| formula | system | functional | remark | IE of occupied level 21, numbered from the top with degenerate levels merged [eV] | IE of occupied level 22, numbered from the top with degenerate levels merged [eV] | IE of occupied level 23, numbered from the top with degenerate levels merged [eV] | IE of occupied level 24, numbered from the top with degenerate levels merged [eV] |
|---|---|---|---|---|---|---|---|
| gaseous Si(OH)(OtBu)3 | name: tris(tert-butoxy)(hydroxy)silane | G0W0@ωB97X-D3(BJ)//ωB97X-D3(BJ) | not checked against measurements | 22.3 | 25.0 | 30.6 | 31.6 |